Calculated properties

Formula, Space group, System, Functional, Remark, Result
"dissociative attachment of a free electron to SiH2Cl2 (gas phase, products SiHCl2⁻ and H)", -, -, CCSD(T)//ωB97X-D3(BJ), not checked against measurements, thermochemical reaction threshold ΔE(0 K) 1.57 eV
O vacancy with 2 added H atoms near the amorphous Al2O3/amorphous In3GaZn2O8 interface, -, "6.7 Å deep in a-In3GaZn2O8, measured from interface 2", HISS, one site in one model; the defect moves or rebonds away from this site; a lower structure may be missing; the passivant doesn't stay bonded at the defect; an unsure charge correction; not checked against measurements, "passivation energy gain relative to 2 free H atoms (positive = bound), for the Fermi level at E_V in a-In3GaZn2O8 10.51 eV; total binding energy with respect to 2 isolated H atoms (positive = stable), Fermi level at the middle of the a-In3GaZn2O8 band gap 7.32 eV"
wurtzite AlN alloyed with Gd at 41.7% of the cation sites, -, "cell relaxed to zero stress, single Al28Gd20N48 SQS, all units switched together via the layered hexagonal phase", HSE06 on r2SCAN+rVV10 geometries, not checked against measurements, ferroelectric switching barrier 191.9 meV per formula unit
a-SiO2 (4.1 OH/nm²), -, "tricarbonyl(trimethylenemethane)ruthenium adsorbed on a full inhibitor layer of butyltrihydroxysilane (bound by Si(nBu)(OH)3 + H* → SiC4H11O2* + H2O; 2.8 per nm²), slab cell with a surface area of 1.45 nm²", ωB97M-V//r2SCAN+rVV10, not checked against measurements; one patch of a glass that a learned potential made; the slab has a lower form, "molecular E_ads, negative for exothermic adsorption -0.76 eV"
V_Mo point defect in a suspended 2H-MoTe2 monolayer, -, -, HSE06 hybrid DFT, "the spin is unsure; such sites, shapes and spins missed their lab check", net magnetic moment from spin at q = +1 3 Bohr magnetons
Ni(cyclo[CCHCHCHCH])(CH2CHCH2) adsorbed on Si-terminated NiSi2(111), -, -, rev-vdW-DF2, -, minimum adsorbate–surface Ni–Si distance 2.25 angstrom; nearest-neighbor distance from adsorbate Ni to surface Ni 2.57 angstrom; minimum adsorbate–surface C–Si distance 1.87 angstrom; max. Ni-C bond length (adsorbate) 2.20 angstrom; length of the longest C-C bond within the adsorbed species 1.53 angstrom
diamond-cubic Ge, Fd-3m, "interstitial Na, in the lowest form on its migration path", HSE06 hybrid DFT, the same calculation in r2SCAN missed its lab check, "relaxation volume for q = +1, E_F at the VBM 17.3 Å^3; relaxation volume for q = +1, E_F at the CBM 25.4 Å^3"
the gas-phase reaction Sn(NEt2)4 + H2S → Sn(NEt2)3(SH) + HNEt2, -, -, r2SCAN-D4//PBE0-D3(BJ), not checked against measurements; the reactants first form a complex; the barrier from the reactants' complex may be much higher, "one-step enthalpic barrier at 298 K, measured from the isolated reactants -17.2 kJ/mol"
Au, No. 225, Ru_Au at the (111) CTB, r2SCAN meta-GGA, -, magnetic moment of the ruthenium atom on the lattice site closest to the fault 1.80 Bohr magnetons; μ(Ru) far from the fault 1.83 Bohr magnetons
a-Al2O3 (7.2 OH/nm²), -, "reaction O-[C3H9Si]* + Mo(MeCp)(CO)2(NO) → O-Mo(CO)2(NO)* + [C3H9Si]MeCp (Mo(MeCp)(CO)2(NO) = dicarbonyl(methylcyclopentadienyl)(nitrosyl)molybdenum) at a full inhibitor layer of (dimethylamino)trimethylsilane (bound by SiMe3(NMe2) + H* → SiC3H9* + C2H7N; 2.7 per nm²), less one molecule per cell,, 1.11 nm² supercell, gas pressure 10 Pa", transition-state theory on ωB97M-V//r2SCAN+rVV10, not checked against measurements; one patch of a glass that a learned potential made; the slab has a lower form; with estimated vibrations, "log10 of the site-normalized net reaction rate in s⁻¹ at 150 °C, with competing channels neglected -32.9; log10 of the site-normalized net reaction rate in s⁻¹ at 250 °C, with competing channels neglected -27.1; log10 of the site-normalized net reaction rate in s⁻¹ at 350 °C, with competing channels neglected -23.2"
CH3NC(CH2)NCH3 adsorbed on Si-terminated CoSi2(111) precovered with 16.1 Si per nm², -, 1.12 nm² cell, optB88-vdW//rev-vdW-DF2, the same calculation in rev-vdW-DF2 missed its lab check on clean surfaces, "formation energy E_f with respect to gaseous CH4, NH3 and H2 3.82 eV; adsorption energy penalty vs. the clean surface (positive = weaker binding) 0.32 eV"
gaseous CF3OH, -, name: trifluoromethanol, CCSD(T)//ωB97X-D3(BJ), not checked against measurements, adiabatic EA (anion relaxes to weakly associated fragments) 0.64 eV; VDE (anion optimizes to a loose complex of fragments) 2.90 eV
zinc-blende GeSi, -, "silicon-site gold (AuSi), ordered cell, defect charge -1, defect density 1e20 cm⁻³, scattering by free carriers not included", HSE06 (partly with r2SCAN force constants) + T-matrix and Boltzmann transport, "the same calculation in r2SCAN missed its lab check on dopants that give free carriers; rough, as its electronic state depends on the k-points; the real, disordered material conducts heat much less well; the force constants are rough", relative decrease in lattice thermal conductivity κ_L at 300 K 79 %; increase in inverse thermal conductivity at 300 K 29 m K/kW
single Zn-for-Si substitution in the terminating Si plane of IrSi(011), -, axes chosen so that b < a < c, rev-vdW-DF2, this method missed its lab check on pure metals, Zn-for-Si substitution energy vs. solid zinc and silicon 0.85 eV; segregation energy E_seg with respect to the same type of site at a depth of 4.5 Å (negative if this site is favoured) -0.81 eV
Si(111) surface with each topmost Si atom bonded to one H atom, -, "etch step (*Si)3SiCl + H2O(g) → (*Si)2SiCl(OH) + *SiH (H2O breaking the Si-Si back bond), 1.15 nm² slab model", r2SCAN+rVV10, -, "transition-state shift in the cell's outward dipole moment, referenced to the surface before the step 0.19 e Å; Hirshfeld partial charge on the reacting oxygen in the transition state -0.17 e; Hirshfeld partial charge on the reacting hydrogen in the transition state 0.04 e; Δμ_⊥ per cell (initial surface → adsorbed products, outward positive) 0.13 e Å"
pair of neutral Rh and Hf atoms in vacuum, -, "lowest electronic state found, interaction energy divided by the bare nuclear Coulomb repulsion", scalar-relativistic r2SCAN, "not checked against measurements; lacks spin-orbit coupling, which matters here", screening function at an interatomic distance of 1.1 Å 0.00300; screening function at an interatomic distance of 1.2 Å 0.00193; screening function at an interatomic distance of 1.3 Å 0.00121; screening function at an interatomic distance of 1.4 Å 0.000707; screening function at an interatomic distance of 1.5 Å 0.000364; screening function at an interatomic distance of 1.6 Å 0.000132
Ag, No. 225, substitutional magnesium atom (MgAg), r2SCAN + defect scattering theory, -, dilute-limit defect resistivity per at.% 0.556 μΩ cm per at.%
C2H4 adsorbed on bare NiAl(110), -, "coverage 1.08 per nm², intact", r2SCAN+rVV10, this method missed its lab check, "adsorption energy, negative when adsorption is favourable -0.63 eV"
SiO2 on the polar faces of GaN, -, Ga atom (bonded to 1 H at 1.54 Å and 3 O at 1.81 to 1.87 Å; bonded to the added H; 2.8 Å into the amorphous SiO2 from the interface at the N face (000-1) of GaN) at interstitial H (charge -1; 4.0 Å into the amorphous SiO2 from the interface at the N face (000-1) of GaN) in a stack, HSE06 hybrid DFT, one small model of the interface; atoms move off their sites, "gallium partial atomic charge (IAO scheme, ground state) 0.91 e"
pair of neutral Be and Ga atoms in vacuum, -, "different orbitals for different spins, lowest state found", scalar-relativistic r2SCAN, -, mean-square total spin ⟨S²⟩ at a distance of 0.8 Å 3.75; mean-square total spin ⟨S²⟩ at a distance of 0.9 Å 3.75; mean-square total spin ⟨S²⟩ at a distance of 1 Å 3.75; mean-square total spin ⟨S²⟩ at a distance of 1.1 Å 3.75; mean-square total spin ⟨S²⟩ at a distance of 1.2 Å 3.75; mean-square total spin ⟨S²⟩ at a distance of 1.3 Å 3.75
ZrCl3 + Br⁺ dissociation channel of isolated ZrCl3Br⁺, -, -, ωB97M-V//ωB97X-D3(BJ), not checked against measurements, dissociation energy D_0 5.03 eV
a-TiO2 (4.1 OH/nm²), -, "reaction O-H* + MoO2Cl2 → O-MoO2Cl* + HCl at a full inhibitor layer of aniline (bound by aniline + OH* → C6H6N* + H2O; 2.7 per nm²), 1.46 nm² supercell, gas pressure 10 Pa", transition-state theory on r2SCAN+rVV10, not checked against measurements; one patch of a glass that a learned potential made; with estimated vibrations, "log10 of the site-normalized net reaction rate in s⁻¹ at 250 °C, with competing channels neglected 4.2; log10 of the site-normalized net reaction rate in s⁻¹ at 400 °C, with competing channels neglected 4.2; log10 of the site-normalized net reaction rate in s⁻¹ at 550 °C, with competing channels neglected 4.1"
gaseous PtI3, -, name: platinum triiodide, ωB97X-D3(BJ), -, net atomic charge of platinum in the Hirshfeld scheme 0.18 e; lowest Hirshfeld (stockholder) charge at any one iodine centre -0.09 e; highest net charge on an individual iodine atom from Hirshfeld population analysis 0.00 e; Hirshfeld spin population ρ_spin(Pt) 0.40; least positive Hirshfeld spin population of any iodine atom 0.19; most positive spin population of an individual iodine atom from Hirshfeld analysis 0.20
cyclo[CH(SiI2)CHCHCHCH] adsorbed on δ-phase Ni2Si(100) with Ni termination (axes b < a < c), -, -, rev-vdW-DF2, this method missed its lab check, formation energy w.r.t. HI(g) + SiH4(g) + CH4(g) + H2(g) 0.73 eV
rutile-phase TiO2 containing 1 Be in place of Ti and 1 vacant O site per 8 formula units, -, "energetically most favorable arrangement found, stress-free (P1), referred to the ideal rutile cell with a ≤ b", DFT-LDA, not checked against measurements; undoped rutile TiO2 comes out much too soft; includes local shifts around the defects, site-averaged Ti polar displacement δ_a 0.003 angstrom; mean Ti polar displacement ⟨u_b⟩ 0.009 angstrom; polar displacement parallel to c averaged over titanium sites 0.096 angstrom
amorphous 1:1:2 indium-gallium-zinc oxide, -, "O atom (neighbours Ga at 1.89 Å (which has 4 O), Zn at 1.97 Å (5 O), Zn at 2.06 Å (4 O), In at 2.63 Å (6 O); 2.02 Å from the defect) at an O vacancy (charge +2; the missing O was bonded to 2 In and 2 Zn; nearest metals Zn at 2.0 Å, In at 2.4 Å, In at 2.4 Å, Zn at 3.0 Å and Ga at 3.4 Å), convolved with a 1 eV broadening function, energies calibrated on the observed peak of ZnO", r2SCAN with half a core hole, not checked against measurements; a learned potential made the glass; includes a lasting rearrangement of the glass, absorption cross-section at the only O K-edge peak 1.15 Mb
HfRuGe, No. 189, cell and coordinates from the r²SCAN meta-GGA, LAK + Boltzmann transport with a constant mean free path, not checked against measurements, "orbital MR (B ⊥ I, Bλ = 100 T nm, three-axis average) 1.1 %; orbital MR (B ⊥ I, Bλ = 1000 T nm, three-axis average) 50 %; longitudinal orbital MR (three-axis average, field × mean free path = 100 T nm) 0.45 %; longitudinal orbital MR (three-axis average, field × mean free path = 1000 T nm) 12 %"
wurtzite BeO, P63mc, Zr on Be's site, G₀W₀@r2SCAN + r2SCAN relaxation energies, less sure for a partly filled d or f shell; an unsure finite-size correction; the host's gap may be too narrow; not converged with the cell's size; not checked against measurements, (+2/+1) defect level above the top of the valence band 5.90 eV; (-2/-4) defect level above the top of the valence band 9.80 eV
β-Ga2O3 (C2/m) with substitutional Si_Ga at a concentration of 3.2×10²¹ cm⁻³ (8.33% of Ga sites), -, "periodic neutral impurity centers, 4 O in the first coordination shell, pristine r2SCAN lattice vectors, non-SOC calculation", r2SCAN meta-GGA, the same calculation in HSE06 missed its lab check, calculated doping-induced band gap change between the host-like band edges -0.035 eV
breaking of the Si-Si bond by HF2⁻ in aqueous solution (silicon below its native oxide modeled as the cluster Si(OSiH3)(SiH3)2-SiH3), -, "3 extra explicit H2O, [etchant] = 1 M, direct route, no adduct", r2SCAN-D4/SMD//B3LYP-D4, "this method missed its lab check; B3LYP-D4 and ωB97M-V disagree, so the saddle may be misplaced; a lower path may exist", "overall free-energy barrier ΔG‡ (25 °C, largest climb from the reactants or any earlier minimum) 97.1 kJ/mol; log10 k (Eyring, per bond, k in s⁻¹, 25 °C, 1 M etchant) -4.2"
NH3* dissociation to NH2* + H* on CH/Ru(0001) with 9.8 CH species/nm², -, lateral cell area: 1.02 nm², r2SCAN+rVV10//rev-vdW-DF2, not checked against measurements, reaction energy with each species adsorbed separately -0.12 eV
breakdown of CNH already adsorbed on Al/Sc-terminated Al3Sc(111) into NH* and adsorbed C, -, -, harmonic transition-state theory on rev-vdW-DF2, this method missed its lab check on barriers; an adsorbed atom has sunk below the surface, base-10 logarithm of the per-site reverse rate constant in s⁻¹ at 300 °C and unit coverages -5.1